C substituting for one Nb atom in the first layer of the Nb(110) surface, C relaxes off the site by rev-vdW-DF2 => height of the carbon atom over the uppermost atoms of the pristine surface -0.77 Å, C offset from the lattice site 1.26 Å, nearest-neighbor C–Nb distance 2.14 Å, AIM atomic charge q_C -1.52 e, maximum host-atom displacement 0.27 Å
gas-phase reaction Mg(acac)2(PH3) → Mg(acac)2 + PH3, acac: acetylacetonato by CCSD(T)//PBE0-D3(BJ) (remark: not checked against measurements; a ligand is only loosely held) => bond dissociation energy at 298 K (as an enthalpy) 10.4 kJ/mol
amorphous In-Ga-Zn oxide (In:Ga:Zn = 2:1:1), In atom (with a share of the trapped electrons; neighbours O at 2.11, 2.18, 2.26 and 2.40 Å; nearest metal In at 3.18 Å; 1.63 Å from the defect) at an O vacancy (charge 0; the missing O was bonded to 2 In and 1 Ga; nearest metals In at 1.6 Å, In at 1.8 Å, In at 2.7 Å, Ga at 2.8 Å and Ga at 3.4 Å) by r²SCAN ΔSCF (remark: not checked against measurements; a learned potential made the glass) => XPS chemical shift ΔEb of the In 3d level relative to its mean in the defect-free film -0.21 eV
divanadium nitride (V2N) (P-31m, trigonal), dissolved Cu, rich limits set by the pure elements or spontaneous vacancies, ignoring other compounds by optB86b-vdW on r²SCAN geometries (remark: the same calculation in r2SCAN missed its lab check) => activation energy for V-vacancy-mediated diffusion at equilibrium under V-rich conditions, referenced to the most stable site 5.27 eV, activation energy for V-vacancy-mediated diffusion at equilibrium under N-rich conditions, referenced to the most stable site 3.62 eV
monoclinic hafnium oxide (P21/c, monoclinic), pair made of Hf-site Ta and O-site C, charge +3, at a 3-fold site of O, C1 symmetry, local vibrational mode: the only one, mainly a stretch of Ta-C by DFT-r2SCAN (remark: its lab check passed, but had no case like this; the structure may be metastable in r2SCAN) => harm. freq. 918 cm^-1, harmonic vibrational wavenumber after ¹²C → ¹³C isotopic substitution of the defect's C 887 cm^-1
gas-phase ion-pair dissociation e⁻ + TaH2F3 → TaH2F2⁺ + F⁻ + e⁻ by CCSD(T)//ωB97X-D3(BJ) (remark: not checked against measurements) => thermodynamic threshold (T = 0 K) 10.49 eV
gaseous AgF2, name: silver difluoride by ωB97M-V//ωB97X-D3(BJ) (remark: not checked against measurements; a ground state's spin is unsure) => AIE 12.25 eV
wurtzite ZnO (P63mc), Cu on Zn's site next to a vacancy of Zn, charge +1, spin 2, about C1 symmetry, nucleus: O with 3 Zn at 2.01 Å, 5.11 Å from the atom with the most spin by DFT-HSE06 (remark: the ground state is unsure; sensitive to the k-mesh) => ¹⁷O HFC principal value Aii (lowest in magnitude) 17.8 MHz, principal component of A(¹⁷O) with the second-largest magnitude 17.9 MHz, principal component of A(¹⁷O) with the largest absolute value -76.8 MHz, core spin-polarisation contribution to A_iso(¹⁷O) 27.2 MHz
alpha-germanium selenide (Pnma, orthorhombic), Ge-site Ga by DD-RSH-CAM (remark: a charge may not be stable; this method missed its lab check on levels) => PL band width W(300 K) for electron capture by the 0 state 0.31 eV
underdense amorphous InGaZnO4 of density 5.24 g/cm³, nearest metal to an H on metal at an O vacancy holding one H (charge +1) by LAK on r²SCAN geometries (remark: such values missed their lab check; a learned potential made the glass; some sites aren't minima in HSE06; some sites include a lasting rearrangement of the glass) => upper end of the range of unsigned ⁷¹Ga quadrupole couplings C_Q at 13 such gallium sites 23.3 MHz, 1σ site-to-site scatter of the unsigned ⁷¹Ga quadrupole coupling C_Q (e²qQ/h) for 13 sites where the atom in question is Ga 5.1 MHz
α-cristobalite SiO2(101) slab with single (Q3) silanols at a coverage of 4.9 nm⁻², O atom (in a molecule with no bond to the surface; bonded to C; accepting 2 H bonds from O) of intact adsorbed acetylacetone (enol), coverage 0.61 per nm² by r²SCAN+rVV10 => bond length d(O-C) 1.27 Å, min. accepted H-bond length (H···A, donor O) 1.49 Å, height relative to the topmost heavy atom of the surface before adsorption 1.4 Å
an isolated pair of neutral Cr and Ta atoms, lowest electronic state found, relative to the separate atoms by scalar-relativistic LDA (remark: not checked against measurements; lacks spin-orbit coupling, which matters here) => interatomic potential energy U(r) at r = 1 Å 115.1 eV, interatomic potential energy U(r) at r = 1.1 Å 65.12 eV, interatomic potential energy U(r) at r = 1.2 Å 35.27 eV, interatomic potential energy U(r) at r = 1.3 Å 17.38 eV, interatomic potential energy U(r) at r = 1.4 Å 6.930 eV, interatomic potential energy U(r) at r = 1.5 Å 1.139 eV
clean Ru(0001) surface, reaction [C5H5N]* + Ru(PhEt)(Et-chd) → [C5H5N]Ru(PhEt)* + Et-chd (Ru(PhEt)(Et-chd) = (1-ethyl-1,4-cyclohexadiene)(ethylbenzene)ruthenium) at a full inhibitor layer of pyridine (bound by pyridine → pyridine*; 2.5 per nm²), 1.57 nm² cell, gas at 10 Pa by transition-state theory on optB88-vdW//r²SCAN+rVV10 (remark: not checked against measurements; from a constrained structure, not a true saddle; with estimated vibrations) => Arrhenius activation energy referenced to the adsorbed state at 250 °C 2.04 eV, log10 of the rate constant from the adsorbed state in s⁻¹ at 250 °C -4.6, log10 of the reactive uptake coefficient at 250 °C -13.1
an adlayer of OH on Si-terminated PtSi(011) (axes b < a < c), 1.58 nm² cell by rev-vdW-DF2 (remark: lies above a mixture of thinner and denser layers in rev-vdW-DF2) => φ (coverage 2.5 nm⁻²) 4.77 eV, Δq_Bader per adsorbate (mean, negative for electron gain) at 2.5 nm⁻² -0.79 e
LuGa3 (Pm-3m), r2SCAN structure by r²SCAN+SOC => product of bulk resistivity and electron mean free path, ρ₀λ, for constant mean free path 9.16 ×10⁻¹⁶ Ω m²
(001)Si/SiO2 structure (model no. 2), O atom (bonded to 2 Si at 1.59 Å with an angle of 163°; 3.6 Å from the defect's centre; 3.9 Å into the amorphous SiO2 from the interface) at an O vacancy (charge 0; 2.5 Å into the amorphous SiO2 from the interface) in a stack by HSE06 ΔSCF (remark: atoms' shifts narrowly missed their lab check; one small model of the interface) => EB − ⟨EB⟩ for O 1s (average taken inside the amorphous SiO2 without the defect) -0.21 eV